Calculated properties

| Formula | System | Functional | Remark | Segregation energy relative to a substitutional site in bulk Mo (negative = favorable segregation) [eV] |
|---|---|---|---|---|
| Cl at the Σ13 (510)[001] symmetric tilt grain boundary in bcc Mo | substituting on the most open Mo site, one solute atom per 0.76 nm² | r2SCAN | this method missed its lab check; the solute relaxes over 1 Å off that site | -1.66 |